First-principles data

Nb-W-Co compound NbWCo₁₀ (P312, no. 149)
functional: SevenNet-0 (machine-learned potential)
volume: 11.7 Å³ per atom

HfVS₂Se₂ (P-3m1, no. 164)
functional: rVV10
volume: 22.0 Å³ per atom